DFT results

| Compound | Symmetry | System | Functional | Remark | Result |
|---|---|---|---|---|---|
| monoclinic Cu2GeS3 | - | - | PBEsol | - | volume 18 Å³/atom |
| PtZn7 | Fm-3m | - | PET-OMAD-S (machine-learned potential) | - | formation enthalpy -0.2 eV per atom |
| NbSi4C5 | I-4m2 | neutral antisite C on the Si sublattice (C_{Si}) (site 2 of 2), 50-atom host supercell | r2SCAN | - | N(E) within ~0.4 eV of E_F 0.244 states/eV per atom |
| ScZr4N | P-1 | neutral N vacancy, 36-atom cell | HSE12s | - | N(E) within ~0.4 eV of E_F 0.713 states/eV per atom |
| AcOH | F-43m | As substituting for O (As_{O}), 1/8 substitution | r2SCAN | - | a 6.030 Å; average distance from the dopant site to its 4 nearest neighbors 2.824 Å; relative change in volume per atom 6.731 % |
| IrGe4 | P3121 | Ru substituting for Ir (Ru_{Ir}), 1/6 substitution | r2SCAN | - | N(E) within ~0.4 eV of E_F 0.233 states/eV per atom |
| WPd3Cu2 | P4/mmm | Co substituting for Cu (Co_{Cu}), 1/8 substitution | HSE06 | - | energy of substitution -0.3 eV |
| TaW3MoN5 | P3m1 | P substituting for N (P_{N}) (site 1 of 5), 1/20 substitution | PBEsol | - | N(E) within ~0.4 eV of E_F 0.433 states/eV per atom |
| Ag4SnSe5 | I4/m | neutral antisite Se on the Ag sublattice (Se_{Ag}), 40-atom host supercell | r2SCAN | - | average nearest-neighbor outward relaxation at the defect site 0.015 Å; maximum host-atom displacement 0.141 Å |
| Co2ZnSi (110) | Fm-3m | slab thickness = 3.9 Å | PBEsol+DMFT | - | largest persistent d-electron local moment in the paramagnet 0.477 μB; instantaneous d-shell moment (maximum over sites) 1.405 μB; quasiparticle mass enhancement 1/Z 1.982 |
| Zr3CoSi2 (100) | Pnma | slab thickness = 10.5 Å | LDA | doubtful: it includes the strain energy of another functional's geometry | E_surf 2.0 J/m² |
| TaSiC2 | P-4m2 | Zr substituting for Ta (Zr_{Ta}), 1/8 substitution | HSE06 | - | N(E) within ~0.4 eV of E_F 0.191 states/eV per atom |
| PtSSe | P-3m1 | - | optB88-vdW | - | N(E) within ~0.2 eV of E_F 0.089 states/eV per atom |
| Zr3Au (110) | P4/mmm | slab thickness = 11.3 Å | MS-B86bl | - | N(E) within ~0.2 eV of E_F 1.166 states/eV per atom |
| Na3Sr3Sb2Bi (10-10) | P-62m | slab thickness = 14.2 Å | HSEsol+SOC | - | calculated band gap 0.6 eV |
| chalcopyrite-type ZnSiP2 | - | Co substituting for Zn (Co_{Zn}), 1/8 substitution | r2SCAN | - | cell spin magnetic moment 2.999 μB; max. atomic spin moment m_s 2.173 μB |
| Sn2PtSe6 | R-3 | sheet, 2 monolayers | r2SCAN+rVV10 | - | cleavage energy 0.3 J/m² |
| V2Al3 | Cmcm | - | r2SCAN | - | N(E) within ~0.4 eV of E_F 0.784 states/eV per atom |
| InSiTe3 | - | neutral In monovacancy (V_{In}) in a sheet, 30-atom host supercell, chemical potentials taken from the elemental phases | r2SCAN+D3(BJ) | doubtful: it includes the strain energy of another functional's geometry | energy of formation 3.4 eV |
| Mn2FeGeN | I4/mcm | Sn substituting for Ge (Sn_{Ge}), 1/8 substitution | r2SCAN | doubtful: it relaxed to a cell whose proportions differ from the given one's by over 8% | energy of substitution 0.3 eV |
| CdHg3ZnTe5 | Imm2 | - | HSE06 | - | calculated smallest valence-to-conduction band gap at the same k-point 0.515 eV |
| HgGeF6 | R-3 | Ag substituting for Hg (Ag_{Hg}), 1/4 substitution | r2SCAN | - | a 5.090 Å; unit-cell parameter c 14.18 Å; average distance from the dopant site to its 6 nearest neighbors 2.237 Å; relative change in volume per atom -1.061 % |
| Ca5ZnIn4 | P4/mmm | - | PET-OMat-S (machine-learned potential) | doubtful: it relaxed to a cell whose proportions differ from the given one's by over 8% | formation enthalpy -0.4 eV per atom |
| SrLaAgSeTe2 | Cmcm | As substituting for Se (As_{Se}), 1/6 substitution | r2SCAN | doubtful | cell spin magnetic moment 0.450 μB; max. atomic spin moment m_s 0.111 μB |
| Sc5ZrRh4 (110) | P4/mmm | slab thickness = 4.5 Å | HSE06 | - | work function φ 3.7 eV |
| Co2NiCu | P3m1 | - | EAM (force field) | - | volume 11 Å³/atom |
| PtNi2Cu3Al6 | P4mm | neutral antisite Ni on the Cu sublattice (Ni_{Cu}) (next to 8 Al, 5 Cu and 1 Ni), 48-atom host supercell, chemical potentials taken from the elemental phases | OFR2 | doubtful: it includes the strain energy of another functional's geometry | energy of formation -1.1 eV |
| Zr4CN3 (11-20) | P-3m1 | slab thickness = 8.0 Å | r2SCAN+D3(BJ)-ATM | - | E_surf 3.0 J/m² |
| Pb4F7I | Cmcm | neutral Pb monovacancy (V_{Pb}) (4-fold site), 24-atom host supercell, chemical potentials taken from the elemental phases | WC | doubtful: it includes the strain energy of another functional's geometry | energy of formation 5.0 eV |
| InGaAl2N4 | P-42c | C substituting for N (C_{N}), 1/16 substitution | r2SCAN | - | cell spin magnetic moment 1 μB; max. atomic spin moment m_s 0.410 μB |
| BaCdAsF | P4/nmm | - | r2SCAN | doubtful: it includes the strain energy of another functional's geometry | formation enthalpy -2.1 eV per atom |
| Cs2AuBi | Cmcm | neutral antisite Au on the Cs sublattice (Au_{Cs}), 32-atom host supercell, chemical potentials taken from the elemental phases | HSE06 | doubtful: it includes the strain energy of another functional's geometry | energy of formation 0.9 eV |